Simulation summary

Q: What does SOGGA give for GaInNi₄La₃ (No. 8) (remark: doubtful: it includes the strain energy of another functional's geometry)?
A: The mixing enthalpy with respect to C2/m La₃Ni₄Ga₂ and C2/m La₃Ni₄In₂ is 1.625 meV atom⁻¹.